Relaxed structures from a DFT study of Ti substituting for Ru at the Σ5 (210)[001] symmetric tilt grain boundary in CsCl-type RuAl

They can include metastable forms and reference structures, such as a clean host or a free molecule. Learned potentials proposed many of the starting structures, and made any amorphous part.

A slab (Al102Ru101Ti, net moment 1.1 μB), relaxed in r2SCAN with the first 36 atoms held:
204
Lattice="8.9491 0 0 0 13.3405 0 0 0 34.93" pbc="T T F"
Al 1.495 3.651 14.6
Al 4.478 3.651 14.6
Al 7.461 3.651 14.6
Ru 0.003 8.196 14.879
Ru 2.986 8.196 14.879
Ru 5.969 8.196 14.879
Ru 0.003 1.522 14.97
Ru 2.986 1.522 14.97
Ru 5.969 1.522 14.97
Al 1.495 12.817 15.51
Al 4.478 12.817 15.51
Al 7.461 12.817 15.51
Ru 1.495 6.225 15.707
Ru 4.478 6.225 15.707
Ru 7.461 6.225 15.707
Ru 0.003 10.901 16.637
Ru 2.986 10.901 16.637
Ru 5.969 10.901 16.637
Al 1.495 8.833 16.731
Al 4.478 8.833 16.731
Al 7.461 8.833 16.731
Al 1.495 2.046 16.805
Al 4.478 2.046 16.805
Al 7.461 2.046 16.805
Ru 0.003 4.036 16.999
Ru 2.986 4.036 16.999
Ru 5.969 4.036 16.999
Al 1.495 5.83 18.106
Al 4.478 5.83 18.106
Al 7.461 5.83 18.106
Al 1.495 12.474 18.094
Al 4.478 12.474 18.094
Al 7.461 12.474 18.094
Ru 0.003 7.904 18.471
Ru 2.986 7.904 18.471
Ru 5.969 7.904 18.471
Al 1.494 0.7 6.539
Al 4.478 0.7 6.54
Al 7.461 0.7 6.54
Al 1.495 7.336 6.501
Al 4.478 7.336 6.501
Al 7.461 7.336 6.501
Ru 0.003 5.449 7.019
Ru 2.986 5.449 7.019
Ru 5.969 5.449 7.019
Ru 0.003 12.149 7.021
Ru 2.986 12.149 7.021
Ru 5.969 12.149 7.021
Al 1.495 3.527 7.737
Al 4.478 3.527 7.737
Al 7.461 3.527 7.737
Al 1.495 10.204 7.706
Al 4.478 10.204 7.706
Al 7.461 10.204 7.706
Ru 0.003 1.567 8.327
Ru 2.986 1.567 8.327
Ru 5.969 1.567 8.327
Ru 0.003 8.225 8.272
Ru 2.986 8.225 8.272
Ru 5.969 8.225 8.272
Al 1.495 6.178 9.002
Al 4.478 6.178 9.001
Al 7.461 6.178 9.001
Al 1.495 12.86 9.025
Al 4.478 12.86 9.025
Al 7.461 12.86 9.025
Ru 0.003 4.186 9.703
Ru 2.986 4.186 9.703
Ru 5.969 4.186 9.704
Ru 0.003 10.868 9.674
Ru 2.986 10.868 9.674
Ru 5.969 10.868 9.674
Al 1.495 8.878 10.322
Al 4.478 8.878 10.322
Al 7.461 8.878 10.322
Al 1.495 2.233 10.421
Al 4.478 2.233 10.421
Al 7.461 2.233 10.421
Ru 0.004 0.225 11
Ru 2.986 0.225 11
Ru 5.97 0.225 11
Ru 0.004 6.863 10.974
Ru 2.987 6.863 10.974
Ru 5.97 6.862 10.974
Al 1.495 4.878 11.65
Al 4.478 4.878 11.65
Al 7.461 4.878 11.65
Al 1.495 11.549 11.64
Al 4.478 11.549 11.64
Al 7.461 11.549 11.64
Ru 0.003 9.561 12.336
Ru 2.987 9.561 12.336
Ru 5.97 9.561 12.336
Ru 0.004 2.964 12.469
Ru 2.987 2.964 12.469
Ru 5.97 2.963 12.469
Al 1.495 7.555 12.891
Al 4.478 7.555 12.891
Al 7.461 7.555 12.891
Al 1.495 0.892 12.957
Al 4.478 0.892 12.957
Al 7.461 0.892 12.957
Ru 0.003 12.207 13.645
Ru 2.986 12.207 13.645
Ru 5.969 12.207 13.644
Ru 0.004 5.592 13.729
Ru 2.986 5.592 13.729
Ru 5.97 5.592 13.73
Al 1.495 10.282 14.361
Al 4.478 10.282 14.361
Al 7.461 10.282 14.361
Ru 0.003 1.188 18.534
Ru 2.986 1.189 18.534
Ru 5.969 1.188 18.533
Al 1.495 3.239 19.197
Al 4.48 3.24 19.199
Al 7.458 3.24 19.199
Al 1.495 9.867 19.243
Al 4.479 9.864 19.25
Al 7.46 9.864 19.25
Ru 0.003 5.186 19.943
Ru 2.987 5.186 19.943
Ru 5.97 5.192 19.949
Ru 0.003 11.815 19.916
Ru 2.987 11.815 19.916
Ru 5.97 11.815 19.917
Al 1.495 0.507 20.575
Al 4.479 0.507 20.575
Al 7.46 0.507 20.575
Al 1.495 7.205 20.561
Al 4.477 7.205 20.57
Al 7.462 7.205 20.57
Ru 0.003 2.508 21.19
Ru 2.987 2.508 21.19
Ru 5.969 2.508 21.194
Ru 0.008 9.169 21.218
Ru 2.982 9.169 21.218
Ru 5.969 9.166 21.223
Al 1.495 4.484 21.918
Al 4.478 4.489 21.925
Al 7.461 4.489 21.925
Al 1.495 11.147 21.938
Al 4.477 11.144 21.94
Al 7.462 11.144 21.94
Ru 0.013 6.506 22.578
Ru 2.977 6.506 22.578
Ru 5.97 6.518 22.599
Ru 5.969 13.15 22.562
Ru 0.002 13.152 22.559
Ru 2.988 13.152 22.559
Al 1.495 1.826 23.184
Al 4.474 1.832 23.186
Al 7.465 1.832 23.186
Al 1.495 8.5 23.225
Al 4.452 8.502 23.204
Al 7.487 8.502 23.203
Ru 0.016 3.822 23.9
Ru 2.974 3.822 23.9
Ru 5.97 3.824 23.905
Ru 5.97 10.443 23.931
Ru 0.008 10.468 23.934
Ru 2.982 10.468 23.934
Al 4.458 5.811 24.527
Al 7.481 5.811 24.527
Al 1.495 5.831 24.556
Al 1.495 12.467 24.561
Al 4.481 12.467 24.563
Al 7.459 12.467 24.563
Ru 0.009 1.115 25.172
Ru 2.982 1.115 25.172
Ru 5.97 1.129 25.165
Ru 3.017 7.8 25.322
Ru 5.97 7.809 25.307
Ru 8.923 7.8 25.322
Al 4.44 3.071 25.842
Al 7.5 3.071 25.843
Al 1.495 3.074 25.867
Al 1.496 9.823 25.914
Al 4.473 9.865 25.908
Al 7.468 9.864 25.908
Ru 5.97 5.055 26.492
Ru 0.009 5.154 26.583
Ru 2.981 5.154 26.583
Ru 5.971 11.88 26.639
Ru 0.017 11.883 26.654
Ru 2.975 11.884 26.655
Al 1.496 0.54 27.185
Al 4.492 0.525 27.156
Al 7.449 0.526 27.156
Ru 4.609 7.084 27.279
Ru 7.331 7.085 27.279
Ti 1.496 7.162 27.269
Ru 5.97 2.51 27.839
Ru 3.018 2.462 27.872
Ru 8.922 2.463 27.872
Ru 3.064 9.078 27.885
Ru 8.878 9.077 27.885
Ru 5.97 9.154 27.906
Al 1.496 4.284 28.411
Al 4.481 4.42 28.404
Al 7.459 4.42 28.405
Al 1.496 10.957 28.416
Al 4.471 11.064 28.43
Al 7.47 11.063 28.429
